Relaxed structures from a DFT study of SiH2 adsorbed on Si-terminated IrSi(011) (axes b < a < c) precovered with 15.3 Si per nm²

They can include metastable forms and reference structures, such as a clean host or a free molecule. Learned potentials proposed many of the starting structures, and made any amorphous part.

A slab (H2Ir48Si73), relaxed in rev-vdW-DF2 with the first 48 atoms held:
123
Lattice="13.176 0 0 -5.5698 11.9409 0 0 0 25" pbc="T T F"
Si 6.923 2.416 6
Si -0.296 2.818 6
Si 2.237 5.401 6
Si 8.194 5.803 6
Si -2.449 8.386 6
Si 3.507 8.788 6
Si 6.04 11.371 6
Si -1.179 11.774 6
Ir 0.398 0.6 6.788
Ir 4.62 2.107 6.788
Ir 8.888 3.585 6.788
Ir -0.066 5.092 6.788
Ir 4.201 6.571 6.788
Ir 8.423 8.078 6.788
Ir -0.485 9.556 6.788
Ir 3.737 11.063 6.788
Ir 6.696 0.194 7.05
Ir 10.963 1.672 7.05
Ir 2.009 3.179 7.05
Ir 6.277 4.657 7.05
Ir -2.677 6.164 7.05
Ir 1.59 7.643 7.05
Ir 5.812 9.15 7.05
Ir -3.096 10.628 7.05
Si 2.703 0.961 7.837
Si 8.66 1.364 7.837
Si 11.193 3.947 7.837
Si 3.973 4.349 7.837
Si 6.506 6.932 7.837
Si -0.713 7.334 7.837
Si 1.82 9.917 7.837
Si 7.777 10.319 7.837
Si 12.434 0.724 8.916
Si 5.215 1.126 8.916
Si 7.747 3.709 8.916
Si 0.528 4.111 8.916
Si 3.061 6.694 8.916
Si 9.018 7.096 8.916
Si -1.625 9.68 8.916
Si 4.331 10.082 8.916
Ir 10.131 0.415 9.704
Ir 1.222 1.894 9.704
Ir 5.444 3.401 9.704
Ir 9.712 4.879 9.704
Ir 0.758 6.386 9.704
Ir 5.025 7.864 9.704
Ir -3.929 9.371 9.704
Ir 0.339 10.849 9.704
Ir 2.828 4.491 9.923
Ir 6.641 10.449 9.94
Ir 3.31 0.006 10.001
Ir 7.528 1.506 9.997
Ir -1.36 2.999 9.96
Ir 7.104 5.96 10.033
Ir -1.842 7.49 10.01
Ir 2.434 8.943 9.96
Si 3.486 2.313 10.692
Si 9.516 2.66 10.675
Si -1.19 5.29 10.689
Si 7.3 8.262 10.713
Si 0.183 8.598 10.712
Si 2.616 11.216 10.746
Si -4.571 11.6 10.746
Si 4.803 5.619 10.754
Si 0.138 1.988 11.819
Si 8.524 4.948 11.827
Si 1.349 5.438 11.824
Si 3.911 7.993 11.825
Si -0.827 10.934 11.817
Si 5.165 11.321 11.789
Si 6.029 2.451 11.853
Si -3.356 8.313 11.854
Ir 10.962 1.638 12.474
Ir 6.682 0.169 12.648
Ir 2.083 3.233 12.629
Ir 5.872 9.197 12.629
Ir -3.127 10.614 12.587
Ir 4.079 1.189 12.707
Ir -0.599 4.13 12.702
Ir -2.696 6.079 12.669
Ir 1.62 7.692 12.707
Ir -1.089 8.652 12.732
Ir 8.302 2.678 12.768
Ir 3.648 5.784 12.833
Ir 7.862 7.161 12.776
Ir 6.248 4.698 12.871
Ir 3.238 10.198 12.855
Ir 7.465 11.748 12.906
Si 9.111 0.504 13.525
Si 4.322 3.47 13.607
Si 10.376 3.71 13.646
Si -0.435 6.46 13.597
Si 8.186 9.475 13.626
Si 0.863 9.91 13.558
Si 1.83 1.008 13.687
Si 5.588 6.975 13.655
Si 12.061 1.337 14.663
Si 7.83 4.146 14.747
Si 2.186 4.224 14.904
Si 1.967 6.679 14.906
Si 4.998 9.226 14.889
Si -0.116 3.598 15.016
Si 9.658 5.798 14.952
Si -2.854 10.439 15.013
Si 6.449 0.347 15.074
Si 2.652 8.93 15.063
Si 4.402 1.437 15.21
Si -0.958 9.046 15.219
Si 6.693 10.86 15.246
Si 8.199 1.85 15.333
Si 7.995 7.435 15.287
Si 5.737 4.99 15.366
Si 10.376 2.45 15.905
Si 2.356 0.633 15.976
Si -0.184 6.911 15.972
Si 0.918 10.177 16.149
Si 4.083 3.559 16.192
Si 5.791 7.219 16.167
Si 8.474 9.539 16.162
Si -1.586 5.096 16.302
Si 10.861 3.589 17.91
H -1.219 2.941 18.691
H 9.695 3.928 18.782

A slab (H2Ir48Si73), relaxed in rev-vdW-DF2 with the first 48 atoms held:
123
Lattice="13.176 0 0 -5.5698 11.9409 0 0 0 25" pbc="T T F"
Si 6.923 2.416 6
Si -0.296 2.818 6
Si 2.237 5.401 6
Si 8.194 5.803 6
Si -2.449 8.386 6
Si 3.507 8.788 6
Si 6.04 11.371 6
Si -1.179 11.774 6
Ir 0.398 0.6 6.788
Ir 4.62 2.107 6.788
Ir 8.888 3.585 6.788
Ir -0.066 5.092 6.788
Ir 4.201 6.571 6.788
Ir 8.423 8.078 6.788
Ir -0.485 9.556 6.788
Ir 3.737 11.063 6.788
Ir 6.696 0.194 7.05
Ir 10.963 1.672 7.05
Ir 2.009 3.179 7.05
Ir 6.277 4.657 7.05
Ir -2.677 6.164 7.05
Ir 1.59 7.643 7.05
Ir 5.812 9.15 7.05
Ir -3.096 10.628 7.05
Si 2.703 0.961 7.837
Si 8.66 1.364 7.837
Si 11.193 3.947 7.837
Si 3.973 4.349 7.837
Si 6.506 6.932 7.837
Si -0.713 7.334 7.837
Si 1.82 9.917 7.837
Si 7.777 10.319 7.837
Si 12.434 0.724 8.916
Si 5.215 1.126 8.916
Si 7.747 3.709 8.916
Si 0.528 4.111 8.916
Si 3.061 6.694 8.916
Si 9.018 7.096 8.916
Si -1.625 9.68 8.916
Si 4.331 10.082 8.916
Ir 10.131 0.415 9.704
Ir 1.222 1.894 9.704
Ir 5.444 3.401 9.704
Ir 9.712 4.879 9.704
Ir 0.758 6.386 9.704
Ir 5.025 7.864 9.704
Ir -3.929 9.371 9.704
Ir 0.339 10.849 9.704
Ir -1.365 2.995 9.893
Ir 6.648 10.45 9.916
Ir 3.304 0.021 10.042
Ir 7.525 1.502 10.008
Ir 2.823 4.481 9.968
Ir 7.1 5.96 10.019
Ir -1.822 7.497 9.998
Ir 2.424 8.946 9.969
Si 9.511 2.668 10.62
Si 3.495 2.31 10.748
Si -1.144 5.248 10.738
Si 7.337 8.259 10.681
Si 0.177 8.608 10.75
Si 4.811 5.608 10.761
Si 2.624 11.215 10.778
Si -4.595 11.616 10.819
Si 0.168 2.116 11.787
Si 8.532 4.998 11.794
Si 1.366 5.515 11.849
Si 3.884 7.987 11.812
Si -3.346 8.41 11.843
Si 5.218 11.341 11.78
Si 6.039 2.458 11.866
Si -0.789 11.022 11.862
Ir 11.028 1.721 12.36
Ir 5.892 9.164 12.498
Ir -2.661 6.185 12.559
Ir 6.763 0.228 12.72
Ir -3.107 10.648 12.691
Ir 4.079 1.27 12.841
Ir 8.37 2.686 12.758
Ir 2.048 3.32 12.822
Ir 3.68 5.792 12.839
Ir 7.873 7.172 12.77
Ir 1.655 7.758 12.774
Ir -1.057 8.733 12.804
Ir 6.308 4.698 12.895
Ir 3.31 10.235 12.917
Ir -0.579 4.342 12.959
Ir 7.444 11.745 13.066
Si 10.324 3.892 13.378
Si 9.213 0.55 13.547
Si 8.163 9.475 13.636
Si 0.902 9.978 13.619
Si 1.772 1.036 13.656
Si 4.387 3.539 13.664
Si -0.4 6.606 13.685
Si 5.606 6.985 13.656
Si 12.047 1.527 14.488
Si 7.966 4.083 14.76
Si 9.685 5.815 14.837
Si 5.058 9.336 14.761
Si 0.545 3.238 14.856
Si 1.907 6.773 15.009
Si -2.758 10.166 15.04
Si 2.53 4.48 15.072
Si 2.718 8.965 15.104
Si 6.71 0.394 15.163
Si 4.734 1.577 15.269
Si 7.972 7.406 15.268
Si 5.936 5.024 15.409
Si -0.839 8.891 15.353
Si 8.576 1.836 15.468
Si 6.705 10.917 15.457
Si -1.502 4.575 15.618
Si 2.795 0.456 15.654
Si -0.227 6.694 16.133
Si 5.767 7.255 16.159
Si 8.499 9.455 16.187
Si 0.986 10.187 16.193
Si 10.779 2.318 16.344
Si 4.325 3.632 16.355
Si 11.782 0.397 17.328
H -0.091 0.827 17.936
H 5.418 11.6 18.368

A slab (H2Ir48Si73), relaxed in rev-vdW-DF2 with the first 48 atoms held:
123
Lattice="13.176 0 0 -5.5698 11.9409 0 0 0 25" pbc="T T F"
Si 6.923 2.416 6
Si -0.296 2.818 6
Si 2.237 5.401 6
Si 8.194 5.803 6
Si -2.449 8.386 6
Si 3.507 8.788 6
Si 6.04 11.371 6
Si -1.179 11.774 6
Ir 0.398 0.6 6.788
Ir 4.62 2.107 6.788
Ir 8.888 3.585 6.788
Ir -0.066 5.092 6.788
Ir 4.201 6.571 6.788
Ir 8.423 8.078 6.788
Ir -0.485 9.556 6.788
Ir 3.737 11.063 6.788
Ir 6.696 0.194 7.05
Ir 10.963 1.672 7.05
Ir 2.009 3.179 7.05
Ir 6.277 4.657 7.05
Ir -2.677 6.164 7.05
Ir 1.59 7.643 7.05
Ir 5.812 9.15 7.05
Ir -3.096 10.628 7.05
Si 2.703 0.961 7.837
Si 8.66 1.364 7.837
Si 11.193 3.947 7.837
Si 3.973 4.349 7.837
Si 6.506 6.932 7.837
Si -0.713 7.334 7.837
Si 1.82 9.917 7.837
Si 7.777 10.319 7.837
Si 12.434 0.724 8.916
Si 5.215 1.126 8.916
Si 7.747 3.709 8.916
Si 0.528 4.111 8.916
Si 3.061 6.694 8.916
Si 9.018 7.096 8.916
Si -1.625 9.68 8.916
Si 4.331 10.082 8.916
Ir 10.131 0.415 9.704
Ir 1.222 1.894 9.704
Ir 5.444 3.401 9.704
Ir 9.712 4.879 9.704
Ir 0.758 6.386 9.704
Ir 5.025 7.864 9.704
Ir -3.929 9.371 9.704
Ir 0.339 10.849 9.704
Ir -1.365 2.987 9.918
Ir 6.641 10.436 9.942
Ir 3.325 0.014 10.01
Ir 7.522 1.526 9.991
Ir 2.824 4.476 9.964
Ir -1.842 7.466 9.991
Ir 2.446 8.976 9.992
Ir 7.101 5.963 10.058
Si 3.478 2.308 10.707
Si 9.52 2.671 10.653
Si -1.168 5.232 10.748
Si 7.303 8.251 10.736
Si 0.153 8.619 10.685
Si 2.595 11.274 10.676
Si -4.554 11.609 10.713
Si 4.811 5.604 10.779
Si 5.187 11.303 11.749
Si 0.161 2.031 11.811
Si 8.498 4.96 11.829
Si 1.362 5.384 11.815
Si 3.914 7.942 11.823
Si -3.368 8.298 11.847
Si 6.018 2.464 11.87
Si -0.787 10.936 11.864
Ir 11.01 1.647 12.405
Ir 1.594 7.664 12.547
Ir -2.706 6.084 12.604
Ir -3.115 10.595 12.551
Ir 6.715 0.175 12.682
Ir 4.074 1.199 12.724
Ir 8.297 2.655 12.74
Ir -1.094 8.649 12.735
Ir 5.84 9.165 12.653
Ir 3.233 10.163 12.705
Ir 2.031 3.243 12.791
Ir 7.466 11.696 12.836
Ir 6.253 4.695 12.948
Ir 3.632 5.748 12.878
Ir 7.838 7.174 12.858
Ir -0.584 4.295 12.983
Si 9.132 0.483 13.504
Si 10.346 3.692 13.53
Si -0.35 6.578 13.626
Si 8.177 9.478 13.625
Si 0.972 9.831 13.576
Si 1.847 0.87 13.708
Si 4.339 3.449 13.678
Si 5.52 6.994 13.73
Si 12.089 1.274 14.596
Si 7.962 4.041 14.747
Si 4.584 9.71 14.653
Si 0.56 3.068 14.793
Si 2.104 6.861 14.768
Si 9.602 5.852 14.854
Si -2.845 10.337 14.976
Si 6.548 0.334 15.123
Si 2.466 4.448 15.065
Si 4.435 1.33 15.203
Si 6.588 10.864 15.164
Si -0.963 8.881 15.257
Si 8.436 1.752 15.395
Si 8.004 7.497 15.368
Si 5.903 4.691 15.467
Si -1.362 4.881 15.455
Si 10.64 2.774 15.846
Si 2.407 0.496 16.011
Si 2.961 8.664 16.047
Si 0.963 10.063 16.02
Si -0.05 6.781 16.071
Si 5.862 6.912 16.077
Si 8.394 9.626 16.191
Si 4.2 3.404 16.32
Si 4.38 7.777 17.698
H 5.069 8.813 18.529
H 3.844 6.697 18.584
